Calculated properties

Within DD-r2SCAN, Zr on La's site next to a vacancy of O in hexagonal La2O3 (P-3m1) (in its lowest form at each charge) (remark: not checked against measurements) is found to have a relaxation volume in charge state +2 with the Fermi level at the valence band maximum of -8.1 Å³ and an Ω_rel for q = +2 with EF at the conduction-band minimum of -7.1 Å³.
Within HISS, a tin–vacancy defect pair (Sn_{In}–V_{O}) in bixbyite In2O3 (6-coordinate In site, mean In–O bond length 2.19 Å, spin-only moments 1 μB (charge +2) and 0 μB (charge +1)) (remark: one charge is never the lowest (negative U); the pair isn't bound at some charges; from an extrapolated curve; such values missed their lab check) is found to have a relaxation energy in charge state +1, from the equilibrium geometry of charge state +2 of 0.80 eV and a S (q = +1, from the q = +2 geometry) of 27.
Within collision-limit rate theory on PW6B95-D3(BJ)//ωB97X-D3(BJ), the gas-phase ligand exchange MnCp2 + AlCl3 → MnCpCl + AlCpCl2 (remark: not checked against measurements; no saddle was found, and the real rate may be far lower; a ground state's spin is unsure; one step's saddle wasn't found in DFT; the pair may be trapped as a complex) is found to have an upper limit to log₁₀ k at 100 °C (high-pressure limit, k in cm³ molecule⁻¹ s⁻¹) of -9.6, an upper limit to log₁₀ k at 200 °C (high-pressure limit, k in cm³ molecule⁻¹ s⁻¹) of -9.6, an upper limit to log₁₀ k at 300 °C (high-pressure limit, k in cm³ molecule⁻¹ s⁻¹) of -9.5 and an upper limit to log₁₀ k at 400 °C (high-pressure limit, k in cm³ molecule⁻¹ s⁻¹) of -9.5.
Within r2SCAN + harmonic transition-state theory, a Si dangling bond (backed by two Si and one Ge, a model of the Pb1 centre) near the interface of SiO2/Si0.5Ge0.5(001) interface with the Si0.5Ge0.5 strained to Si (1.0 Å into the Si0.5Ge0.5 from interface 1, total charge 0, reaction: Si-H → bare Si + H on a nearby anion) (remark: one path at one site in one model; only H's modes are counted, with one too many at the saddle; no tunnelling; the same calculation in HSE06 missed its lab check) is found to have a KIE (kH/kD) of the forward reaction at 125 °C of 0.6, a KIE (kH/kD) of the forward reaction at 400 °C of 0.8, a kH/kD for the reverse reaction at 125 °C of 1.2 and a kH/kD for the reverse reaction at 400 °C of 1.1.